| Compound | System | Functional | CQ(⁷³Ge) [MHz] | ∫(ρ↑ − ρ↓) dV over the atom's Voronoi cell [electrons] |
|---|---|---|---|---|
| rutile germanium(IV) oxide | cobalt substitutional on germanium (Co(Ge)), charge -2, spin 3/2, about D2h symmetry, nucleus: Ge with 6 O at 1.81 to 1.96 Å, 3.4 Å from the atom with the most spin, mean of 4 alike | r2SCAN on HSE06 geometries | -12.0 | 0.002 |